Calculations on a Ge dangling bond (backed by two Ge and one Si) with added H near the interface of SiO2 on relaxed Si0.25Ge0.75(001) (d_int = 0.5 Å (in Si0.25Ge0.75, from interface #2)) with HISS (remark: one site in one model; a lower structure may be missing; the same calculation in HSE06 missed its lab check) yield a binding energy (positive if bound) relative to a free H atom (charge 0 before and after) of 3.26 eV, a binding energy (positive if bound) relative to a free H atom (Fermi level at the VBM of Si0.25Ge0.75) of 3.26 eV, a binding energy (positive if bound) relative to a free H atom (Fermi level at mid-gap of Si0.25Ge0.75) of 3.26 eV and a binding energy (positive if bound) relative to a free H atom (Fermi level at the CBM of Si0.25Ge0.75) of 2.78 eV. With transition-state theory with Eckart tunneling on ωB97M-V//ωB97X-D3(BJ), we obtain for the vapor-phase ligand metathesis of WF6 with AlCl3 giving WClF5 and AlCl2F (remark: not checked against measurements; a lower saddle may exist) a log10 of the reaction probability per collision (100 °C, high-pressure limit) of -10.8, a log10 of the reaction probability per collision (200 °C, high-pressure limit) of -9.7, a log10 of the reaction probability per collision (300 °C, high-pressure limit) of -8.9 and a log10 of the reaction probability per collision (400 °C, high-pressure limit) of -8.4. Calculations on aluminum at an interstitial site in boron nitride (BN) (F-43m) with r2SCAN with HSE06 band edges (remark: a lower state may be missing; the guest may have taken a host atom's site; such peaks were too low in GaN) yield an emission peak if radiative (hole capture at charge 0) of 2.41 eV. With r2SCAN, we obtain for a missing indium atom neighboring hydrogen at an interstitial site in zinc-blende indium(III) phosphide (charge -2, atom: In with 4 P at 2.52 to 2.60 Å, 4.1 Å from the defect) a Bader charge of In (ground state) of 0.79 e and a change in the Bader charge of In (from the perfect crystal) of -0.03 e.